{"compound": "MnBi2Se4", "space_group": "C2/m, monoclinic", "method": "r²SCAN+rVV10", "E_f [eV atom⁻¹]": -0.58}
{"compound": "Bi2Te3", "space_group": "P-3m1, trigonal", "method": "HSE06 + SOC", "undoped electrical conductivity over relaxation time along the a axis at 300 K [×10¹⁸ per Ω m s]": 0.48, "undoped electrical conductivity over relaxation time along the a axis at 600 K [×10¹⁸ per Ω m s]": 3.2, "undoped electrical conductivity over relaxation time along the a axis at 900 K [×10¹⁸ per Ω m s]": 6.9, "undoped electrical conductivity over relaxation time along the c axis at 300 K [×10¹⁸ per Ω m s]": 0.085, "undoped electrical conductivity over relaxation time along the c axis at 600 K [×10¹⁸ per Ω m s]": 0.51, "undoped electrical conductivity over relaxation time along the c axis at 900 K [×10¹⁸ per Ω m s]": 1.1}
{"compound": "BaGa2GeSe6", "space_group": "P1", "method": "r²SCAN+rVV10", "average phonon frequency of the Ba atoms [cm⁻¹]": 53, "average phonon frequency of the Ga atoms [cm⁻¹]": 181, "average phonon frequency of the Ge atoms [cm⁻¹]": 207, "average phonon frequency of the Se atoms [cm⁻¹]": 143}
{"compound": "BaSe2F10", "space_group": "C2/c", "system": "holes", "method": "HSE06 + SOC", "300 K Seebeck coefficient when doped to 1e+18 carriers per cubic centimeter [uV/K]": 754, "300 K Seebeck coefficient when doped to 1e+19 carriers per cubic centimeter [uV/K]": 556, "300 K Seebeck coefficient when doped to 1e+20 carriers per cubic centimeter [uV/K]": 359, "300 K Seebeck coefficient when doped to 1e+21 carriers per cubic centimeter [uV/K]": 166}
{"compound": "SnCaSr", "space_group": "Pnma, orthorhombic", "method": "r2SCAN", "ε_inf": 13.1, "ionic dielectric constant": 9.88, "RI": 3.62, "birefringence Δn": 0.049, "R (below E_g)": 0.321, "α_el [Å³ per formula unit]": 20.1}
{"compound": "Au3Rb2FrSb2", "space_group": "R-3m, rhombohedral", "method": "r²SCAN+rVV10", "rms displacement of Fr along c at 298 K [Å]": 0.191, "u_rms,⊥c(Fr, 298 K) [Å]": 0.162, "rms displacement of Rb along c at 298 K [Å]": 0.146, "u_rms,⊥c(Rb, 298 K) [Å]": 0.166, "rms displacement of Au along c at 298 K [Å]": 0.167, "u_rms,⊥c(Au, 298 K) [Å]": 0.192}
{"compound": "InBiBa2Se5", "space_group": "Cmc2_1, orthorhombic", "method": "r²SCAN+rVV10", "total-energy difference E(nonpolar reference) − E(polar) [meV per atom]": 112}
{"compound": "Ta2ThO7", "space_group": "C2/m, monoclinic", "system": "holes in the valence band", "method": "r²SCAN + SOC", "900 K Seebeck coefficient when doped to 1e+18 carriers per cubic centimeter [uV/K]": 755, "900 K Seebeck coefficient when doped to 1e+19 carriers per cubic centimeter [uV/K]": 557, "900 K Seebeck coefficient when doped to 1e+20 carriers per cubic centimeter [uV/K]": 359, "900 K Seebeck coefficient when doped to 1e+21 carriers per cubic centimeter [uV/K]": 164}
{"compound": "Na2S2O8", "space_group": "P-1", "system": "electrons", "method": "r²SCAN + SOC", "remark": "The electrons are so heavy that they may hop rather than move in bands, which the calculation assumes", "maximum PF/τ at 300 K [×10¹⁰ W/(m K² s)]": 5.5, "maximum PF/τ at 600 K [×10¹⁰ W/(m K² s)]": 3.7, "maximum PF/τ at 900 K [×10¹⁰ W/(m K² s)]": 2.6}
{"compound": "V2Zn3O8", "space_group": "C2/c, monoclinic", "method": "r2SCAN", "static dielectric constant ε_0": 11.1}
{"compound": "CeHf3O8", "space_group": "P-1", "method": "r2SCAN", "upper limit of the phonon spectrum [cm⁻¹]": 743, "frequency of the uppermost LO branch as q → 0 [cm⁻¹]": 742, "mean vibrational frequency [cm⁻¹]": 343, "first-moment Debye temperature [K]": 657, "maximum phonon gap width Δω_max [cm⁻¹]": 0, "zero-point energy [meV per atom]": 63.7}
{"compound": "ZnAgPS4", "space_group": "Pna2_1, orthorhombic", "method": "r2SCAN", "vibrational frequency with the highest IR intensity [cm⁻¹]": 514, "intensity of the strongest IR band [km/mol]": 467, "infrared intensity sum [km/mol]": 2123, "ω_LO,max [cm⁻¹]": 572}
{"compound": "BC8 Si", "method": "r²SCAN + SOC", "remark": "The undoped crystal's own electrons and holes change the coefficient by 10 μV/K or more up to 10²⁰ per cm³ at 300 K, up to 10²⁰ at 600 K and up to 10²⁰ at 900 K, and the second set's often at heavier doping and lower temperature too. Those values, of which some even have their sign reversed, hang on the overlap, and on giving electrons and holes the same relaxation time. r2SCAN can close a real gap. HSE06 gives these bands no gap", "intrinsic carrier density at 300 K [cm^-3]": 4.9e+19, "intrinsic carrier density at 600 K [cm^-3]": 8.2e+19, "intrinsic carrier density at 900 K [cm^-3]": 1.3e+20}
{"compound": "Sb2SeS2", "space_group": "C2/m, monoclinic", "system": "conduction-band electrons", "method": "HSE06 + SOC", "600 K Seebeck coefficient when doped to 1e+18 carriers per cubic centimeter [uV/K]": -575, "600 K Seebeck coefficient when doped to 1e+19 carriers per cubic centimeter [uV/K]": -378, "600 K Seebeck coefficient when doped to 1e+20 carriers per cubic centimeter [uV/K]": -189, "600 K Seebeck coefficient when doped to 1e+21 carriers per cubic centimeter [uV/K]": -37}
{"compound": "SnRhSm", "space_group": "P-62m, hexagonal", "method": "r2SCAN", "TCR at 300 K [% per K]": 0.35, "electrical resistivity at 77 K [μΩ·cm]": 15, "resistivity of a 8 nm nanowire along the most favorable of the three axes at 300 K [μΩ·cm]": 61, "electronic mean free path λ at T = 300 K weighted by contribution to the current [nm]": 3.4, "Drude lifetime τ_D at T = 300 K [fs]": 6.1, "electronic thermal conductivity from the Wiedemann–Franz law at 300 K [W m⁻¹ K⁻¹]": 9.8}
{"compound": "Zn2CaSb2", "space_group": "P-3m1, trigonal", "system": "holes in the valence band", "method": "r²SCAN + SOC", "remark": "The undoped crystal's own electrons and holes change the coefficient by 10 μV/K or more up to 10¹⁹ per cm³ at 300 K, up to 10¹⁹ at 600 K and up to 10²⁰ at 900 K, and the second set's often at heavier doping and lower temperature too. Those values, of which some even have their sign reversed, hang on the overlap, and on giving electrons and holes the same relaxation time. r2SCAN can close a real gap. HSE06 gives these bands a gap of 0.27 eV", "300 K Seebeck coefficient when doped to 1e+18 carriers per cubic centimeter [uV/K]": -66, "300 K Seebeck coefficient when doped to 1e+19 carriers per cubic centimeter [uV/K]": 59, "300 K Seebeck coefficient when doped to 1e+20 carriers per cubic centimeter [uV/K]": 59}
{"compound": "NbLuO4", "space_group": "C2/m, monoclinic", "method": "r2SCAN", "averaged Lu self-IFC [N/m]": 279, "averaged Nb self-IFC [N/m]": 529, "averaged O self-IFC [N/m]": 218}
{"compound": "K3NbSe4", "space_group": "Pnma", "method": "r²SCAN+rVV10", "remark": "without LO-TO splitting", "highest phonon wavenumber at q = 0 (without LO–TO splitting) [cm⁻¹]": 337}
{"compound": "C4H3KN2O4", "space_group": "C2/c, monoclinic", "method": "r²SCAN+rVV10", "remark": "without LO-TO splitting", "highest phonon wavenumber at q = 0 (without LO–TO splitting) [cm⁻¹]": 3158}
{"compound": "In11Ni6La5", "space_group": "Cmmm, orthorhombic", "method": "r2SCAN", "r.m.s. amplitude of vibration of lanthanum parallel to the a axis at 298 K [Å]": 0.087, "root mean square displacement (RMSD) of La along the crystallographic b axis at 298 K [Å]": 0.093, "rms displacement of La along c at 298 K [Å]": 0.094, "r.m.s. amplitude of vibration of nickel parallel to the a axis at 298 K [Å]": 0.104, "root mean square displacement (RMSD) of Ni along the crystallographic b axis at 298 K [Å]": 0.099, "rms displacement of Ni along c at 298 K [Å]": 0.099}
{"compound": "Be2ZnS3", "space_group": "Fdd2, orthorhombic", "method": "r2SCAN", "highest electromechanical coupling k² in the thickness-shear mode [%]": 0.2, "maximum e_31,f [C m⁻²]": 0.09, "highest figure of merit for piezoelectric energy harvesting [GPa]": 0.1}
{"compound": "PdCs2I6", "space_group": "Fm-3m, cubic", "system": "conduction-band electrons", "method": "HSE06 + SOC", "maximum PF/τ at 300 K [×10¹⁰ W/(m K² s)]": 6.8, "maximum PF/τ at 600 K [×10¹⁰ W/(m K² s)]": 18, "maximum PF/τ at 900 K [×10¹⁰ W/(m K² s)]": 28}
{"compound": "RhLa2N3", "space_group": "Immm, orthorhombic", "method": "r2SCAN", "ħω_p [eV]": 3.8, "v_F,rms [×10⁶ m/s]": 0.46, "ħω_ln [meV]": 29, "coupling-weighted RMS phonon energy [meV]": 41, "λ⟨ω²⟩ [meV²]": 410, "phonon energy at 50% of the integrated e-ph coupling strength λ [meV]": 31}
{"compound": "CdAg2SiTe2Se2", "space_group": "C2, monoclinic", "method": "r²SCAN and r²SCAN+rVV10", "refractive index with the optical electric field at polar angle 53° from the z-axis and azimuthal angle 180° from the x-axis": 2.813, "n (E ∥ b)": 2.864, "refractive index with the optical electric field at polar angle 37° from the z-axis and azimuthal angle 0° from the x-axis": 2.934}